Simulation summary

| compound | space group | system | functional | remark | result |
|---|---|---|---|---|---|
| CuC2N2S2 | - | sheet | RPBE | - | density of states within about 0.4 eV of the Fermi level 0.252 states/eV per atom |
| cubic TiSc3N4 | Pm-3m, cubic | neutral scandium antisite on the titanium site (ScTi), calculated in a cell of 32 atoms | GGA-PBE | - | density of states within about 0.4 eV of the Fermi level 0.157 states/eV per atom |
| γ-platinum dibismuthide | - | bismuth-site indium (InBi) (site 1 of 3), sublattice concentration 1/18 | r²SCAN | - | density of states within about 0.4 eV of the Fermi level 0.396 states/eV per atom |
| tetragonal Rh2NdSi2 | I4/mmm, tetragonal | - | GGA-PBE | - | density of states within about 0.4 eV of the Fermi level 0.464 states/eV per atom |
| cubic Ni3CoSi8 | Pm-3m, cubic | silicon-site aluminum (AlSi), dopant: Al, 12.5% | SCAN | doubtful | density of states within about 0.4 eV of the Fermi level 0.208 states/eV per atom |
| tetragonal Ta3CaSr2O9 | P4/mmm, tetragonal | - | LDA | - | density of states within about 0.4 eV of the Fermi level 0.225 states/eV per atom |
| Cu3Sn | P63/mmc | neutral Sn vacancy, 24-atom cell | GGA-PBE | - | density of states within about 0.4 eV of the Fermi level 0.281 states/eV per atom |
| tetragonal barium iron niobate (Ba2FeNbO6) | P4/mmm, tetragonal | oxygen-site nitrogen (NO) (next to 2 Nb), dopant: N, 16.7% | GGA-PBEsol | - | density of states within about 0.4 eV of the Fermi level 0.309 states/eV per atom; spin polarisation near the Fermi level -23.33 %; net spin moment of the cell 3.427 μB; largest spin moment on one atom 2.831 μB |
| tetragonal MoCuNaN2 | P-4m2, tetragonal | - | r²SCAN+rVV10 | - | density of states within about 0.4 eV of the Fermi level 0.496 states/eV per atom |
| Sr2NbTiO6 | P4/mmm | - | r²SCAN | - | density of states within about 0.4 eV of the Fermi level 0.209 states/eV per atom |
| trigonal NbTiC | P3m1, trigonal | neutral vacancy on the niobium sublattice (VNb), calculated in a cell of 27 atoms | r²SCAN | - | density of states within about 0.4 eV of the Fermi level 0.746 states/eV per atom |
| orthorhombic ordered Hf0.25Zr0.75C | Cmmm, orthorhombic | hafnium-site titanium (TiHf), biaxial ε_∥ = -2.4% on (110), doping level 1/4 | r²SCAN | - | density of states within about 0.4 eV of the Fermi level 0.132 states/eV per atom |
| tetragonal ordered Hf0.25Zr0.25Ti0.5N | I-4m2, tetragonal | - | LDA | - | density of states within about 0.4 eV of the Fermi level 0.417 states/eV per atom |
| orthorhombic WTaCN | Pmm2, orthorhombic | - | LDA | - | density of states within about 0.4 eV of the Fermi level 0.105 states/eV per atom |
| rhombohedral Au5Sb | R32, rhombohedral | antimony-site bismuth (BiSb), sublattice concentration 1/4 | GGA-PBEsol | - | density of states within about 0.4 eV of the Fermi level 0.287 states/eV per atom |
| orthorhombic Ni2PdPt3Fe2 | Cmmm, orthorhombic | platinum-site gold (AuPt) (next to 4 Fe, 4 Ni and 4 Pt), dopant: Au, 16.7% | GGA-PBEsol | - | density of states within about 0.4 eV of the Fermi level 0.964 states/eV per atom; spin polarisation near the Fermi level -53.97 %; net spin moment of the cell 18.39 μB; largest spin moment on one atom 3.209 μB |
| rhombohedral Ti4WC5 | R-3m, rhombohedral | titanium-site silver (AgTi) (site 2 of 2), dopant: Ag, 25% | GGA-PBEsol | - | density of states within about 0.4 eV of the Fermi level 0.446 states/eV per atom |
| vanadium aluminum carbide MAX phase | - | neutral aluminum antisite on the vanadium site (Al_V), calculated in a cell of 32 atoms | GGA-PBEsol | - | density of states within about 0.4 eV of the Fermi level 0.510 states/eV per atom |
| Mo3Al8 | C2/m | neutral Mo vacancy (12-fold site), 33-atom cell | GGA-PBEsol | - | density of states within about 0.4 eV of the Fermi level 0.246 states/eV per atom |
| TaMo3S5Se3 | Pm | Cl substituting for S (site 3 of 5), 10% Cl | GGA-PBE | doubtful | density of states within about 0.4 eV of the Fermi level 0.148 states/eV per atom |
| trigonal ordered SnSi1.5Ge0.5C2 | P3m1, trigonal | neutral germanium antisite on the carbon site (GeC) (next to 1 Si), calculated in a cell of 40 atoms | GGA-PBE | - | density of states within about 0.4 eV of the Fermi level 0.104 states/eV per atom |
| rhombohedral ordered Si0.125Ge0.875 | R3, rhombohedral | - | MS2 | - | density of states within about 0.4 eV of the Fermi level 0.134 states/eV per atom |
| moncheite (platinum ditelluride) | - | neutral platinum self-interstitial (Pt_i), calculated in a cell of 27 atoms | LAK | - | density of states within about 0.4 eV of the Fermi level 0.395 states/eV per atom |
| trigonal ordered Sn0.125Ge0.625Si0.25 | P3m1, trigonal | neutral germanium antisite on the silicon site (GeSi) (site 1 of 2), calculated in a cell of 32 atoms | GFN1-xTB (tight binding) | - | density of states within about 0.4 eV of the Fermi level 0.125 states/eV per atom |